DFT results

With optB86b-vdW, we obtain for a bilayer of H-WSeTe (Se-W-Te from the bottom) in AbA CaC stacking (stacking written from the bottom layer up, anion sites capitalized) (remark: not checked against measurements; sensitive to the choice of valence shells) an energy relative to AbA BcB stacking of 8.17 meV per unit cell and an interlayer distance between facing atomic planes of 3.354 Å.
With optB86b-vdW, we obtain for two MoSSe layers stacked halfway between AbA BcB and AbA CaC, the top one S-Mo-Se and the bottom one Se-Mo-S from below (biaxially strained by -2%, stacking written from the bottom layer up, anion sites capitalized) (remark: not checked against measurements; sensitive to the choice of valence shells) an energy relative to AbA BcB stacking of 15.60 meV per unit cell and an interlayer distance between facing atomic planes of 3.140 Å.
Calculations on a bilayer of H-WSTe (S-W-Te from the bottom) on H-WSTe (Te-W-S from the bottom) in AbA AbA stacking (sites lettered from the bottom, anions in capitals) with HSE06-D3(BJ) on r2SCAN+rVV10 geometries (remark: not checked against measurements; sensitive to the layer spacing, which this method didn't relax) yield an energy relative to AbA BcB stacking of 148.39 meV per unit cell.